Computed values

formula	symmetry	system	theory	remark	result
Al5 As4 In2 Sb3	R3m	-	r²SCAN	doubtful: the gap is so narrow that the bands may be crossed or inverted	computed VBM–CBM gap 0.13 eV
Co3FeNi2	P3m1	-	GGA-PBEsol	-	volume per atom 10.5 Å3/atom
NiAs-type BaO	P6₃/mmc	-3% (101̄0) biaxial strain, out-of-plane dimension fixed	rigid-ion Morse (force field)	-	E_strained − E_unstrained 17.35 meV/atom; mean in-plane normal stress in the tension-positive convention -4.737 GPa
InGa2Al3As6	P3m1	+1.6% uniaxial strain along [11-20], other dimensions held	DD-r²SCANH	-	computed smallest direct gap 1.272 eV